Formula  Symmetry  Case  Functional  Relative coherence contribution to the lattice thermal conductivity at 300 K (BTE, r2SCAN, one element's mass changed) [%]  Γ_4ph/Γ_total of heat-carrying phonons at 300 K (r2SCAN, BTE, mass of one element changed) [%]  Mean free path above which phonons carry half of the heat at 300 K (Boltzmann transport equation, r²SCAN, altered mass for one element) [nm]  a-axis lattice thermal conductivity κ_lat at 300 K with mass substitution on one element (r2SCAN, phonon BTE) [W/m·K]  κl,b (300 K, BTE, r2SCAN, mass substitution on one element) [W/m·K]  Lattice thermal conductivity along the c axis at 300 K (BTE, r2SCAN, one element's mass modified) [W/m·K]
KNdO2  R-3m  temperature: 300, mass of: K, mass: 85.5  Boltzmann equation in r2SCAN, with K's mass set to 85.5  2.40  13.8  14.2  7.69  7.69  3.37
Mg2HgZn2Se5  C2  temperature: 300, grain: 20, mass of: Hg, mass: 65.4  Boltzmann equation in r2SCAN, with Hg's mass set to 65.4  2.67  23.0  118.9  4.61  4.04  4.32
chalcopyrite lithium aluminum telluride  -  temperature: 300, mass of: Li, mass: 63.5  Boltzmann equation in r2SCAN+rVV10, with Li's mass set to 63.5  2.18  14.4  79.5  3.45  3.45  4.12
wurtzite cadmium sulfide  -  temperature: 300, mass of: S, mass: 2.0  Boltzmann equation in r2SCAN, with S's mass set to 2  0.51  26.1  301.5  14.66  14.66  18.28
Sr3Lu4O9  R3  temperature: 300, mass of: Sr, mass: 137.3  Boltzmann equation in r2SCAN, with Sr's mass set to 137.3  12.31  11.5  78.7  3.47  3.47  3.33
Li4Ca2MgSi2N6  C2/m  temperature: 300, mass of: Ca, mass: 87.6  Boltzmann equation in r2SCAN, with Ca's mass set to 87.6  7.00  7.0  36.9  6.41  5.60  6.03
Hf2ZrN4  C2/m  temperature: 300, mass of: Zr, mass: 178.5  Boltzmann equation in r2SCAN, with Zr's mass set to 178.5  2.34  6.0  31.2  8.60  16.05  9.68
Li2HfN2  P-3m1  temperature: 300, mass of: Li, mass: 1.0  Boltzmann equation in r2SCAN, with Li's mass set to 1  1.19  8.6  68.8  23.88  23.88  10.67